Formula	Case	Functional	Remark	P IAO charge (ground state) [e]
SiO₂/Si₀.₇₅Ge₀.₂₅(110) system with the in-plane lattice parameter fixed to that of Si	added P atom (bonded to 2 O at 1.61 to 1.62 Å and 1 Si at 2.34 Å; 1.5 Å into the amorphous SiO2 from the interface) at a Si dangling bond (backed by two O and one Si) with P in place of the Si (charge 0; 1.5 Å into the amorphous SiO2 from the interface) in a stack	HSE06	one small model of the interface	0.93